Simulation summary

Compound	System	Theory	Remark	Adsorption energy ΔE_ads (exothermic negative) [eV]
O2* on Ru(0001) bearing 3.1 pre-adsorbed N,N′-dimethylacetamidinate (Me-amd) ligands per nm²	1.59 nm² cell, Me-amd: N,N'-dimethylacetamidinate	optB88-vdW//rev-vdW-DF2	the same calculation in rev-vdW-DF2 missed its lab check on clean surfaces	-2.64